{"formula": "potassium tantalum oxide", "sg": "Cmmm, no. 65", "xc": "PET-OMAD-S (machine-learned potential)", "structural energy difference relative to the Pm-3m form [meV per atom]": 38.69}
{"formula": "Ni3Sn-type InTi3", "xc": "PET-OMat-S (machine-learned potential)", "structural energy difference relative to the Pm-3m form [meV per atom]": -5.64}
{"formula": "ordered Mg0.75Zn0.25O", "sg": "P4/mmm, no. 123", "xc": "PBEsol+D3", "structural energy difference relative to the Pm-3m form [meV per atom]": 2.27}
{"formula": "Pd3Pt", "sg": "P-6m2, no. 187", "xc": "HSE06", "remark": "doubtful: it includes the strain energy of another functional's geometry", "structural energy difference relative to the Pm-3m form [meV per atom]": 20.19}
{"formula": "Cu3Pt", "sg": "P63/mmc, no. 194", "xc": "revTPSS", "remark": "doubtful: it includes the strain energy of another functional's geometry", "structural energy difference relative to the Pm-3m form [meV per atom]": 21.50}
{"formula": "VZn3", "sg": "Cmcm, no. 63", "xc": "HSE06", "remark": "doubtful: it includes the strain energy of another functional's geometry", "structural energy difference relative to the Pm-3m form [meV per atom]": 25.53}